With rev-vdW-DF2//r2SCAN+rVV10, we obtain for the removal of one surface atom as SiCl(g) on Si0.5Ge0.5(100), with OH on each dimer's Si and H on its Ge, on alternate sides of the row, after replacing 1.6 OH per nm² by Cl (1.23 nm^2 surface supercell) (remark: not checked against measurements; an upper bound; one random arrangement of the alloy) a removal energy at the easiest site found, with any ligands taken from the surface of 5.52 eV.

With HSE06//r2SCAN+rVV10, we obtain for the removal of one surface atom as Ge(g) on bare buckled-dimer Ge(100), p(2×2) cell, following oxygen adsorption to 6.3 × 10¹⁴ cm⁻² (1.28 nm^2 surface supercell) (remark: not checked against measurements; a rebuilt layer, which a real surface needn't reach; an upper bound) a removal energy at the easiest site found, with any ligands taken from the surface of 4.74 eV.

With rev-vdW-DF2//r2SCAN+rVV10, we obtain for the removal of one surface atom as AlH3(g) on H/NiAl(110) with 8.7 H atoms nm⁻² adsorbed on the originally clean surface (0.92 nm^2 surface supercell) (remark: not checked against measurements; an upper bound) a removal energy at the easiest site found, with any ligands taken from the surface of 4.14 eV.

With RPBE//r2SCAN+rVV10, we obtain for the removal of one surface atom as SiCl(g) on Si(110):H, one H on each top Si atom, after substituting Cl for 9.6 H per nm² (1.25 nm^2 surface supercell) (remark: not checked against measurements; an upper bound) a removal energy at the easiest site found, with any ligands taken from the surface of 3.28 eV.

Calculations on the removal of one surface atom as SiF4(g) on HF-adsorbed α-cristobalite SiO₂(101) (2.5 molecules/nm² on a surface already bearing 4.9 F/nm²) (1.63 nm^2 surface supercell) with RPBE//r2SCAN+rVV10 (remark: not checked against measurements; a rebuilt layer, which a real surface needn't reach; an upper bound) yield a removal energy at the easiest site found, with any ligands taken from the surface of 4.19 eV.

With RPBE//r2SCAN+rVV10, we obtain for the removal of one surface atom as AlF3(g) on F adsorbed on clean Al(111), coverage 10.9 nm⁻² (0.83 nm^2 surface supercell) (remark: not checked against measurements; a rebuilt layer, which a real surface needn't reach; an upper bound) a removal energy at the easiest site found, with any ligands taken from the surface of 0.99 eV.

Calculations on the removal of one surface atom as H2O(g) on initially clean w-ZnO(101̄0) with 17.9 × 10¹⁴ adsorbed H atoms/cm² (1.34 nm^2 surface supercell) with r2SCAN+rVV10 (remark: not checked against measurements; a rebuilt layer, which a real surface needn't reach; an upper bound) yield a removal energy at the easiest site found, with any ligands taken from the surface of 0.73 eV.

With RPBE//r2SCAN+rVV10, we obtain for the removal of one surface atom as WO3(g) on O adsorbed on clean W(110), coverage 10.6 nm⁻² (0.85 nm^2 surface supercell) (remark: not checked against measurements; an upper bound) a removal energy at the easiest site found, with any ligands taken from the surface of 8.36 eV.

With rev-vdW-DF2//r2SCAN+rVV10, we obtain for the removal of one surface atom as PtCl4(g) on Cl adsorbed on clean Pt(110), coverage 13.8 nm⁻² (0.87 nm^2 surface supercell) (remark: not checked against measurements; a rebuilt layer, which a real surface needn't reach; an upper bound) a removal energy at the easiest site found, with any ligands taken from the surface of 2.53 eV.

Calculations on the removal of one surface atom as PH3(g) on H/InP(110) with 5.4 H atoms nm⁻² adsorbed on the originally clean surface (1.47 nm^2 surface supercell) with HSE06//r2SCAN+rVV10 (remark: not checked against measurements; an upper bound) yield a removal energy at the easiest site found, with any ligands taken from the surface of 1.32 eV.

Calculations on the removal of one surface atom as CuH(g) on H adsorbed on clean Cu(110), coverage 22.3 nm⁻² (0.72 nm^2 surface supercell) with r2SCAN+rVV10 (remark: not checked against measurements; an upper bound) yield a removal energy at the easiest site found, with any ligands taken from the surface of 3.67 eV.

Calculations on the removal of one surface atom as HfF4(g) on hydroxylated m-HfO₂(1̄11) with singly coordinated and bridging OH at 2.3 and 2.3 per nm² respectively, after HF adsorption of 6.1 per nm² (1.31 nm^2 surface supercell) with HSE06//r2SCAN+rVV10 (remark: not checked against measurements; a rebuilt layer, which a real surface needn't reach; an upper bound) yield a removal energy at the easiest site found, with any ligands taken from the surface of 5.44 eV.

Calculations on the removal of one surface atom as GaF3(g) on rearranged form of fluorinated β-Ga2O3(010), with terminal F and bridging F, after replacing 1.5 O per nm² by 2 F each (1.37 nm^2 surface supercell) with RPBE//r2SCAN+rVV10 (remark: not checked against measurements; an upper bound) yield a removal energy at the easiest site found, with any ligands taken from the surface of 1.30 eV.

Calculations on the removal of one surface atom as AlBr3(g) on initially bare AlN(101̄0) with 1.1 N per nm² removed and 3 Br put in place of each (0.93 nm^2 surface supercell) with RPBE//r2SCAN+rVV10 (remark: not checked against measurements; an upper bound) yield a removal energy at the easiest site found, with any ligands taken from the surface of 4.98 eV.

With HSE06//r2SCAN+rVV10, we obtain for the removal of one surface atom as ZrCl4(g) on hydroxylated monoclinic ZrO₂ (1̄11) slab, 4.5 bridging OH per nm², 4.5 OH per nm² replaced by Cl (1.33 nm^2 surface supercell) (remark: not checked against measurements; an upper bound) a removal energy at the easiest site found, with any ligands taken from the surface of 7.00 eV.

With rev-vdW-DF2//r2SCAN+rVV10, we obtain for the removal of one surface atom as Ir(g) on H adsorbed on clean Ir(100), coverage 3.4 nm⁻² (1.18 nm^2 surface supercell) (remark: not checked against measurements; an upper bound) a removal energy at the easiest site found, with any ligands taken from the surface of 8.91 eV.

With RPBE//r2SCAN+rVV10, we obtain for the removal of one surface atom as SiCl4(g) on initially bare NiSi(010), in the setting Pnma, whose b is the shortest axis, after adsorbing 7.1 Cl per nm² (1.13 nm² cell) (remark: not checked against measurements; a rebuilt layer, which a real surface needn't reach; an upper bound; the starting surface has a lower form) a removal energy at the easiest site found, with any ligands taken from the surface of 0.84 eV.

With rev-vdW-DF2//r2SCAN+rVV10, we obtain for the removal of one surface atom as NO(g) on initially bare TiN(100), after adsorbing 2.8 O per nm² (0.71 nm² cell) (remark: not checked against measurements; a rebuilt layer, which a real surface needn't reach; an upper bound) a removal energy at the easiest site found, with any ligands taken from the surface of 6.73 eV.

With RPBE//r2SCAN+rVV10, we obtain for the removal of one surface atom as Ru(g) on O/RuAl(110) with 23.9 O atoms nm⁻² adsorbed on the originally clean surface (1.00 nm^2 surface supercell) (remark: not checked against measurements; a rebuilt layer, which a real surface needn't reach; an upper bound; r2SCAN+rVV10's magnetism here may be an artefact) a removal energy at the easiest site found, with any ligands taken from the surface of 6.92 eV.

With RPBE//r2SCAN+rVV10, we obtain for the removal of one surface atom as H2O(g) on HCl adsorbed at 2.3 nm⁻² on hydroxylated bixbyite In₂O₃(111) bearing 3.4 bridge-bonded OH per nm² (1.78 nm^2 surface supercell) (remark: not checked against measurements; a rebuilt layer, which a real surface needn't reach; an upper bound) a removal energy at the easiest site found, with any ligands taken from the surface of 0.33 eV.

With r2SCAN+rVV10, we obtain for the removal of one surface atom as H2O(g) on OH-terminated a-Ta₂O₅ with 6.3 HF/nm² adsorbed (rearranged structure) (1.27 nm^2 surface supercell) (remark: not checked against measurements; a rebuilt layer, which a real surface needn't reach; an upper bound; one patch of a glass that a learned potential made) a removal energy at the easiest site found, with any ligands taken from the surface of 0.94 eV.

With HSE06//r2SCAN+rVV10, we obtain for the removal of one surface atom as GaCl3(g) on Cl/GaAs(110) with 3.0 Cl atoms nm⁻² adsorbed on the originally clean surface (1.35 nm^2 surface supercell) (remark: not checked against measurements; a rebuilt layer, which a real surface needn't reach; an upper bound) a removal energy at the easiest site found, with any ligands taken from the surface of 3.44 eV.

With HSE06//r2SCAN+rVV10, we obtain for the removal of one surface atom as CH4(g) on 4H-SiC(0001), with one H on each top Si atom, after adsorbing 6.1 H per nm² (0.98 nm^2 surface supercell) (remark: not checked against measurements; a rebuilt layer, which a real surface needn't reach; an upper bound; on the hexagonally stacked one of this polytype's two terraces) a removal energy at the easiest site found, with any ligands taken from the surface of 2.84 eV.

With rev-vdW-DF2//r2SCAN+rVV10, we obtain for the removal of one surface atom as Ru(g) on O adsorbed on clean Ru(101̄0), coverage 6.5 nm⁻² (0.92 nm^2 surface supercell) (remark: not checked against measurements; an upper bound; r2SCAN+rVV10's magnetism here may be an artefact) a removal energy at the easiest site found, with any ligands taken from the surface of 8.36 eV.

With r2SCAN+rVV10, we obtain for the removal of one surface atom as AlCl3(g) on α-Al₂O₃ (0001), hydroxylated to 15.3 bridging OH per nm², with 5.8 HCl adsorbed per nm² (1.37 nm^2 surface supercell) (remark: not checked against measurements; an upper bound) a removal energy at the easiest site found, with any ligands taken from the surface of 3.80 eV.

Calculations on the removal of one surface atom as GaF3(g) on OH-terminated a-InGaZnO₄ with 6.9 HF/nm² adsorbed (rearranged structure) (1.16 nm^2 surface supercell) with r2SCAN+rVV10 (remark: not checked against measurements; a rebuilt layer, which a real surface needn't reach; an upper bound; one patch of a glass that a learned potential made) yield a removal energy at the easiest site found, with any ligands taken from the surface of 4.04 eV.

Calculations on the removal of one surface atom as MoF3(g) on slab of Mo(110) with preadsorbed O (0.50 ML, 2×1 pattern, threefold hollow positions) and 10.7 F atoms subsequently adsorbed per nm² (1.12 nm^2 surface supercell) with RPBE//r2SCAN+rVV10 (remark: not checked against measurements; a rebuilt layer, which a real surface needn't reach; an upper bound) yield a removal energy at the easiest site found, with any ligands taken from the surface of 1.20 eV.

With RPBE//r2SCAN+rVV10, we obtain for the removal of one surface atom as SO2(g) on ML-MoS₂ with a substitutional O density of 8.6 nm⁻² on S sites (1.40 nm^2 surface supercell) (remark: not checked against measurements; an upper bound) a removal energy at the easiest site found, with any ligands taken from the surface of 7.17 eV.

With r2SCAN+rVV10, we obtain for the removal of one surface atom as CH(g) on diamond (100) surface, initially bare with (2×1) symmetric dimers, with 11.9 × 10¹⁴ H atoms/cm² adsorbed (1.01 nm^2 surface supercell) (remark: not checked against measurements; an upper bound; r2SCAN+rVV10's magnetism here may be an artefact) a removal energy at the easiest site found, with any ligands taken from the surface of 10.52 eV.

With rev-vdW-DF2//r2SCAN+rVV10, we obtain for the removal of one surface atom as H2O(g) on hydroxylated (111) surface of MgO bearing 13.1 bridging OH groups per nm², following uptake of 6.6 HF molecules per nm² (0.92 nm^2 surface supercell) (remark: not checked against measurements; a rebuilt layer, which a real surface needn't reach; an upper bound) a removal energy at the easiest site found, with any ligands taken from the surface of 0.72 eV.